compound & symmetry & theory & result & experiment \\
\hline
Nb3Ta4C7 & R3m & PET-OMat-S (machine-learned potential) & second-order elastic constant C44 205.9 GPa; ν_H 0.263; longitudinal acoustic velocity (polycrystalline average) 6.813 km/s; polycrystalline transverse sound velocity 3.865 km/s; θ_D from elastic constants 569.9 K & - \\
AgSbSe2 & P3m1 & HSE06 hybrid DFT & computed electronic band gap 0.8 eV & AgSbSe2 (Fm-3m): band gap 0.58 eV (298 K) \\